Simulation summary

a Si vacancy with added H near the interface of SiO2 on the polar faces of 4H-SiC, 3.2 Å into the 4H-SiC from interface 1, the Si face, (0001), of 4H-SiC against SiO2
functional: HSE
remark: one site in one model; the defect moves or rebonds away from this site; a broken-symmetry spin state; not checked against measurements
binding energy of H relative to a free H atom (positive if bound), charge state 0 before and after binding: 4.14 eV

aluminum substituting for gallium together with added hydrogen near the amorphous Al2O3/amorphous InGaZnO4 interface, within non-crystalline InGaZnO4, 6.3 Å from interface no. 1
functional: HISS
remark: one site in one model; includes a wider rearrangement of the stack; not checked against measurements
E_bind of H (isolated-atom reference, positive = stable against loss of the atom), EF at the amorphous InGaZnO4 VBM: 6.38 eV
energy gain on capture of a free H atom (positive if bound), Fermi level at the centre of the a-InGaZnO4 gap: 4.60 eV
energy gain on capture of a free H atom (positive if bound), Fermi level at the a-InGaZnO4 conduction band minimum: 2.83 eV

N_O-H complex near the amorphous Al2O3/bixbyite In2O3(001) interface, 0.1 Å deep in bixbyite-phase In2O3, relative to interface 1
functional: r²SCAN
remark: one site in one model; includes a wider rearrangement of the stack; the passivant doesn't stay bonded at the defect; not checked against measurements
binding energy of H relative to a free H atom (positive if bound), charge state +3 before and after binding: 3.72 eV
binding energy of H relative to a free H atom (positive if bound), charge state +2 before and after binding: 3.83 eV
binding energy of H relative to a free H atom (positive if bound), charge state +1 before and after binding: 4.41 eV
E_bind referenced to a free H atom (Fermi energy at the VBM of bixbyite-phase In2O3, positive if favorable): 4.10 eV

tungsten substituting for gallium together with added hydrogen near the amorphous Al2O3/amorphous InGa3Zn2O8 interface, within non-crystalline InGa3Zn2O8, 0.6 Å from interface no. 1
functional: r²SCAN
remark: one site in one model; includes a wider rearrangement of the stack; the passivant doesn't stay bonded at the defect; an unsure charge correction; not checked against measurements
E_bind of H (isolated-atom reference, positive = stable against loss of the atom), EF at the amorphous InGa3Zn2O8 VBM: 6.26 eV
energy gain on capture of a free H atom (positive if bound), Fermi level at the centre of the a-InGa3Zn2O8 gap: 5.41 eV
energy gain on capture of a free H atom (positive if bound), Fermi level at the a-InGa3Zn2O8 conduction band minimum: 4.55 eV

an In vacancy with added H near the interface of amorphous Al2O3 on amorphous In3GaZn2O8, 2.3 Å into the amorphous In3GaZn2O8 from interface 1
functional: r²SCAN
remark: one site in one model; the defect moves or rebonds away from this site; the passivant doesn't stay bonded at the defect; not checked against measurements
binding energy of H relative to a free H atom (positive if bound), charge state +1 before and after binding: 4.82 eV

complex of added H and an O dangling bond (two Al nearest neighbors) in the vicinity of the a-Al2O3/single-layer WSe2 interface, within non-crystalline Al2O3, 1.5 Å from interface no. 1
functional: HSE06+D3(BJ)
remark: one site in one model; a lower structure may be missing; not checked against measurements
binding energy (positive if bound) relative to a free H atom (Fermi level at the VBM of monolayer WSe2): 3.71 eV
binding energy (positive if bound) relative to a free H atom (Fermi level at mid-gap of monolayer WSe2): 2.83 eV
binding energy (positive if bound) relative to a free H atom (Fermi level at the CBM of monolayer WSe2): 1.96 eV

regular Si-Si bond with added H near the interface of nitrided SiO2 on Si(001), 1.2 angstroms inside the silicon from interface 1
functional: HSE
remark: one site in one model; not checked against measurements
hydrogen binding energy referenced to the free atom for a Fermi level at the silicon valence band edge (positive when bound): 2.29 eV
H binding energy with respect to the isolated atom, Fermi energy at the centre of the Si band gap (positive if binding is favourable): 1.73 eV
hydrogen binding energy referenced to the free atom for a Fermi level at the silicon conduction band edge (positive when bound): 1.76 eV

(W_Ga + H) near the a-SiO2/a-InGaZnO4 interface (model 2), within non-crystalline InGaZnO4, 2.5 Å from interface no. 1
functional: r²SCAN
remark: one site in one model; includes a wider rearrangement of the stack; the passivant doesn't stay bonded at the defect; an unsure charge correction; its depth differs with its charge; not checked against measurements
binding energy of H relative to a free H atom (positive if bound), charge state +3 before and after binding: 2.72 eV
binding energy of H relative to a free H atom (positive if bound), charge state +2 before and after binding: 3.43 eV
E_bind of H (isolated-atom reference, positive = stable against loss of the atom), EF at the amorphous InGaZnO4 VBM: 5.01 eV
energy gain on capture of a free H atom (positive if bound), Fermi level at the centre of the a-InGaZnO4 gap: 4.26 eV
energy gain on capture of a free H atom (positive if bound), Fermi level at the a-InGaZnO4 conduction band minimum: 3.50 eV